{"formula": "Zn2SnO4", "sg": "P4122", "case": "interstitial As", "xc": "HSE06 hybrid DFT", "remark": "the guest may have taken a host atom's site", "distance from the As atom to its nearest neighbour, O (charge +5) [Å]": 1.83}